We ran LDA on r²SCAN+rVV10 geometries on an m-ZrO2 (001) slab in vacuum (P21/c, 6 cation layers) (with 1 × (O replaced by NH) on each face per 27 Å² cell) (remark: not checked against measurements) and found that its surface formation energy (mean of both faces, relative to the crystal and free NH3 and H2O at 0 K) is 2.47 J/m², its E_rel w.r.t. bulk monoclinic P21/c, NH3(g) and H2O(g) at 0 K is 691.0 meV per cation and its ΔE_rxn of the bare slab with NH3, evolving H2O, per O exchanged for NH (negative if exothermic) is 1.064 eV.

We ran one-shot HSE06 on r²SCAN+rVV10 orbitals and geometries on a polar o-phase (Pca21) Hf0.5Zr0.5O2 (110) film with 8 layers of metal ions and vacuum on both sides (polar axis c, Hf and Zr in alternate planes, 2×1 cell, bare) (remark: not checked against measurements) and found that its surface formation energy (mean of both faces) is 1.59 J/m², its relative energy with the bulk monoclinic (P21/c) phase set to zero is 523.9 meV per cation and its energy of the parent bulk crystal relative to the bulk monoclinic (P21/c) phase is 66.7 meV per cation.

When a vacuum-separated HfO2 (110) slab containing 6 cation planes and constructed from the tetragonal structure (space group P42/nmc) (indexed on a 3.6 × 3.6 × 5.2 Å cell, with 2 × (O replaced by 2 F) on each face per 26 Å² cell) is calculated with PBEsol on r²SCAN+rVV10 geometries (remark: not checked against measurements; it may have no barrier to the lower form; only metastable), the surface formation energy (mean of both faces, relative to the crystal and free HF and H2O at 0 K) is -1.30 J/m², the E_rel w.r.t. bulk monoclinic P21/c, HF(g) and H2O(g) at 0 K is -217.1 meV per cation and the magnitude of the vacuum-level offset between the two faces is 0.00 eV.

When anatase TiO2 (112) (bulk I41/amd, free-standing slab, 6 cation layers) (with 1 × (3 O replaced by 2 N) on each face per 29 Å² cell) is calculated with PBEsol on r²SCAN+rVV10 geometries (remark: not checked against measurements), the surface formation energy (mean of both faces, relative to the crystal and free NH3 and H2O at 0 K) is 3.44 J/m², the oxygen-to-nitrogen exchange reaction energy of the bare film with NH3, evolving H2O, per 3 O replaced by 2 N (negative when favoured) is 4.653 eV and the magnitude of the vacuum-level offset between the two faces is 0.00 eV.